Calculated properties

| compound | symmetry | system | expt. | functional | result |
|---|---|---|---|---|---|
| In2Al2PSb3 | Cm, No. 8 | - | - | PET-MAD-S 1.6 (machine-learned potential) | volume 29.7 Å³ per atom |
| Ni2CuAl5 | R3m, No. 160 | neutral antisite Al on the Ni sublattice (6-fold site), supercell size: 32 atoms | - | r²SCAN | mean outward shift of the defect site's first shell of neighbours 0.127 Å; largest shift of a host atom 0.149 Å |
| CrCo5Ga4 | P4/mmm | (110) surface, 6.0 Å film | - | GGA-PBEsol | net magnetic moment 0.11 μB per atom |
| TiPtGa | P63/mmc | Hf substituting for Ti, 1 in 12 | - | r²SCAN | substitution energy -0.15 eV |
| tetragonal BaTiO3 | P4mm, No. 99 | Mg-on-Ti substitution, doped with 25% magnesium | undoped BaTiO3 (tetragonal, P4mm): band gap 3.2 eV | DD-r2SCANH | calculated widest gap near the Fermi level 3.902 eV; calculated gap between filled and empty levels 0.000 eV |
| tetragonal zircon BiVO4 | - | Ag-on-vanadium substitution, site fraction 1/6 | - | HSE | calculated widest gap near the Fermi level 1.573 eV; calculated gap between filled and empty levels 0.000 eV; largest spin moment on one atom 0.546 μB |
| hexagonal Gd2O2S | P-3m1 | N substituting for O, 8.33% N | - | r2SCAN+rVV10 | net spin moment of the cell 85 μB; largest spin moment on one atom 6.793 μB |
| Ca3PdZn8(100) slab | C2/m, No. 12 | t_film = 4.4 Å | - | GGA-PBEsol | surface energy 0.94 J/m² |
| Ca2Cu4SiGe | P-3m1 | (10-10) surface, 3.5 Å film | - | r²SCAN | mean distance to the nearest neighbour 2.493 Å; distance between the film's outermost nuclei 2.376 Å; shortest distance between two atoms 2.378 Å |
| Ag2Al(010) slab | P2_1/m, No. 11 | t_film = 8.9 Å | - | r²SCAN | surface energy 1.06 J/m² |
| RuPd2O6 | P-31m, No. 162 | - | - | HLE17 | density of states within about 0.4 eV of the Fermi level 0.795 states/eV per atom; largest spin moment on one atom 0.006 μB |
| TaV3Mo4 | Pmmm, No. 47 | - | - | HSE | density of states within about 0.4 eV of the Fermi level 0.673 states/eV per atom |